Calculated properties

Zr3Hf2TiGe2Si in Amm2 by DFT (LDA) -> density of states within about 0.4 eV of the Fermi level 0.709 states/eV per atom
Nb$_{11}$Ni in Immm by r2SCAN+rVV10 -> density of states within about 0.4 eV of the Fermi level 1.042 states/eV per atom
Ta2TiAlN2 in P4/nmm by DFT-r2SCAN -> density of states within about 0.4 eV of the Fermi level 0.516 states/eV per atom
ReTi$_{2}$V$_{9}$ in Cmmm, +2% biaxial strain parallel to (010) by HSE03 -> density of states within about 0.4 eV of the Fermi level 1.165 states/eV per atom